Calculated properties

Compound & Symmetry & System & Theory & Mean surface energy γ [J/m²] & Isotropic part of the mean tensile surface stress [N/m] \\
\hline
NiHg4 & Im-3m & (211) surface, ending in 2 Hg over NiHg2 and, on the other side, ending in NiHg2 over 2 Hg & DFT (r2SCAN) & 0.77 & 0.5 \\
NpOs2 & Fd-3m & (100) surface, ending in 2 Os over Np and, on the other side, ending in Np over 2 Os & DFT (r2SCAN) & 2.43 & 1.9 \\
tetragonal BeCdSn2As4(101) surface & I-4, no. 82 & top layer half a plane of Cd, then As & r2SCAN+rVV10 & 0.90 & 1.2 \\
η-carbide Mo4Co2C(110) surface & - & top layer Mo3Co2C, then Co and, on the other side, top layer Co, then 2 Mo & DFT (r2SCAN) & 2.99 & 2.5 \\
BaCuSi2P3 & P21/m & (010) surface, ending in SiP over SiP and, on the other side, ending in BaCuP over SiP & DFT (r2SCAN) & 0.79 & 0.0 \\
orthorhombic Zr2CuZn3(010) surface & Pmm2, no. 25 & top layer ZrCuZn, then ZrZn2 and, on the other side, top layer ZrZn2, then ZrCuZn & DFT (r2SCAN) & 1.82 & 1.9 \\
monoclinic Ca2SiF8(110) surface & C2/m, no. 12 & top layer F, then F and Si and, on the other side, top layer F, then Ca & DFT (r2SCAN) & 0.62 & 0.0 \\
velikite (Cu2HgSnS4) & - & (101)-oriented surface, top layer half a plane of Hg, then S & DFT (r2SCAN) & 0.44 & -0.2 \\
tetragonal La2MgNi2(100) surface & P4/mbm, no. 127 & top layer Mg, then Ni and, on the other side, top layer Ni, then La & DFT (r2SCAN) & 0.99 & 1.1 \\
orthorhombic YHf2Sn(110) surface & Cmcm, no. 63 & top layer Y, then Hf and, on the other side, top layer Sn, then Hf & DFT (r2SCAN) & 1.78 & 1.4 \\
orthorhombic HgGeSe(010) surface & Pmn2_1, no. 31 & top layer Ge, then Se and, on the other side, top layer Hg, then Hg & r2SCAN+rVV10 & 0.25 & 0.3 \\
tetragonal Ti4Fe5Al(100) surface & P4/mmm, no. 123 & top layer Ti4Al, then 5 Fe and, on the other side, top layer 5 Fe, then Ti4Al & DFT (r2SCAN) & 3.43 & 2.4 \\
monoclinic ordered Cu2Hg0.6Zn0.4SnS4(20-1) surface & C2, no. 5 & top layer CuS (out of CuS2), then Sn, CuS2 and Hg and, on the other side, top layer S (out of CuS2), then Zn, S, Cu, S, Sn, CuS2, Hg, CuS2, Sn, S, Cu, S, Zn, CuS2 and Sn & DFT (r2SCAN) & 0.52 & 0.3 \\
orthorhombic Cu2ZnSnSe2S2(100) surface & Fmm2, no. 42 & top layer ZnSnSe2, then Cu2S2 and, on the other side, top layer Cu2S2, then ZnSnSe2 & DFT (r2SCAN) & 0.48 & 0.4 \\
tetragonal Ag2MgSnTe4(110) surface & I-4, no. 82 & top layer AgSnTe2, then AgMgTe2 and, on the other side, top layer AgMgTe2, then AgSnTe2 & r2SCAN+rVV10 & 0.47 & 0.5 \\
cubic Ru2NbIn(111) surface & Fm-3m, no. 225 & top layer half a plane of Ru, then Nb and, on the other side, top layer half a plane of Ru, then In & DFT (r2SCAN) & 2.76 & 2.3 \\